formula & space group & case & theory & result \\
\hline
alpha-PbO2-type GeO$_{2}$ & Pbcn, #60 & temperature: 300, bands: hse06, carriers: electrons, doping: 19 & AMSET (r2SCAN's bands fitted to HSE06's, with spin-orbit coupling) & n-type Seebeck coefficient S (10¹⁹ cm⁻³, 300 K, AMSET) -109 uV/K; maximum n-type power factor at 300 K (AMSET) 4.5 μW/(cm K²); (S²σ)_max along the best-performing axis (n-type, T = 300 K, AMSET) 4.7 μW/(cm K²); thermoelectric power factor (PF) anisotropy ratio, best/worst axis, with electron doping optimised for the best axis (AMSET, T = 300 K) 1.1; maximum figure of merit zT under electron doping at 300 K using an assumed lattice thermal conductivity 0.13 \\
Ca$_{11}$Bi$_{2}$O$_{11}$ & I4/mmm, #139 & - & rev-vdW-DF2 & atomic volume 15.5 Å3/atom \\